Calculated properties

| compound | symmetry | system | theory | remark | result |
|---|---|---|---|---|---|
| alpha-Al2O3 | R-3c | La on Al's site next to a vacancy of Al | HSE | La_Al–v_Al(-3) may not be converged; La_Al–v_Al can rearrange into a lower defect; v_Al can rearrange into a lower defect | binding energy (positive means attraction) for E_F at midgap 0.76 eV; binding energy (positive means attraction) for E_F at the CBM 0.76 eV |
| InP | - | (O_P–S_P) defect complex | HSE | - | binding energy (positive means attraction) for E_F at the VBM -0.16 eV; binding energy (positive means attraction) for E_F at midgap -0.16 eV |
| low quartz (SiO2) | - | (S_O–S_O) defect complex | r²SCAN | - | binding energy (positive means attraction) for (S_O–S_O)⁺² formed from S_O⁺¹ + S_O⁺¹ 0.60 eV; binding energy (positive means attraction) for (S_O–S_O)⁺¹ formed from S_O⁰ + S_O⁺¹ 0.75 eV; binding energy (positive means attraction) for (S_O–S_O)⁰ formed from S_O⁰ + S_O⁰ 0.05 eV |
| rhombohedral perovskite LaAlO3 | - | (Ca_La–Vac_Al) defect complex | PBE0 | the host may rearrange around Ca_La–v_Al(0); the host may rearrange around v_Al(+1) | binding energy (positive means attraction) for (Ca_La–Vac_Al)⁰ formed from Ca_La⁻¹ + Vac_Al⁺¹ 1.32 eV |